Task: estimate the vdW-DF-C09 result for Fe₂PtNi₉ (No. 123) (+2% biaxial strain in the (001) plane).
Answer: net magnetic moment 0.93 μB per atom

Q: What does PBE+U give for V₇FeAg₄O₁₆ (No. 6)?
A: The net magnetic moment is 0.54 μB per atom.

Task: estimate the DFT (PBE) result for cubic perovskite monostrontium ruthenate (at 10 GPa).
Answer: net magnetic moment 0.31 μB per atom
In experiments on SrRuO3 (orthorhombic perovskite, Pnma) at ambient pressure, the saturation moment per atom is 0.28 μB.

Task: estimate the r2SCAN meta-GGA result for TaW2Co8Ni (Pmm2).
Answer: net magnetic moment 0.24 μB per atom

Q: What does PBE+U give for Co₂MnO₅ (No. 15)?
A: The net magnetic moment is 0.00 μB per atom.

Task: estimate the DFT-LDA result for Sr2TiVO6 (P4/mmm) (+2.25% shear strain between [100] and [001]).
Answer: net magnetic moment 0.05 μB per atom

Task: estimate the TPSS result for Mn2IrPd (C2/m).
Answer: net magnetic moment 0.00 μB per atom

Q: What does PBE+U give for Cu5CoSbO6 (Cc)?
A: The net magnetic moment is 0.23 μB per atom.

Q: What does PBE+U give for cobaltous carbonate (No. 167) (+3% uniaxial strain along [0001], other dimensions held)?
A: The net magnetic moment is 0.00 μB per atom.

Task: estimate the DFT (PBE) result for Rb3CoF6 (I4/mmm).
Answer: net magnetic moment 0.40 μB per atom

Q: What does DFT (PBEsol) give for La2AlNiO6 (P4/mmm) (remark: doubtful)?
A: The net magnetic moment is 0.02 μB per atom.

Q: What does DFT (PBEsol) give for PbFe₂HfO₆ (No. 155) (on the lattice of BaFe2HfO6) (remark: doubtful)?
A: The net magnetic moment is 0.61 μB per atom.